When Ca2HfIr3 [P63/mmc] is calculated with r2SCAN, the unit-cell parameter a is 5.709 Å and the lattice parameter c is 8.159 Å.